First-principles data

With GGA-PBEsol, we obtain for the (110) surface of GeBiTe2 [P2/m] (9.2 Å film) (remark: doubtful) a density of states within about 0.2 eV of the Fermi level of 0.575 states/eV per atom.
With GGA-PBE, we obtain for the (010) surface plane of hafnium zirconium titanium nitride HfZrTiN₃ [Imm2, #44] (8.9 Å film) a density of states within about 0.2 eV of the Fermi level of 0.451 states/eV per atom.
With DFT-LDA, we obtain for the (112̄0) surface plane of indium niobium silicide InNbSi₂ [R3m, #160] (5.2 Å film) a density of states within about 0.2 eV of the Fermi level of 0.494 states/eV per atom.
Calculations on fluorite-type NiSi₂(111) surface (15.5 Å film) with GGA-PBE yield a density of states within about 0.2 eV of the Fermi level of 0.321 states/eV per atom.
Calculations on a (100) film of Al-Cu compound Al₂Cu (about 13 Å thick, with Ru for the outermost Cu) with GGA-PBE (remark: doubtful) yield a density of states within about 0.2 eV of the Fermi level of 0.541 states/eV per atom.
Calculations on the Au-Ag-In compound Au₃AgIn [P3m1, #156] with PBE+D4 yield a density of states within about 0.2 eV of the Fermi level of 0.331 states/eV per atom.
Calculations on the Rh-Al compound RhAl₃ [Pm3̄m, #221] with rSCAN yield a density of states within about 0.2 eV of the Fermi level of 0.284 states/eV per atom.
With DFT-LDA, we obtain for CdMnSSe(112̄0) surface [R3m, #160] (5.7 Å film) (remark: not the ground state) a density of states within about 0.2 eV of the Fermi level of 0.349 states/eV per atom, a spin polarisation near the Fermi level of -2.91 % and a largest spin moment on one atom of 4.552 μB.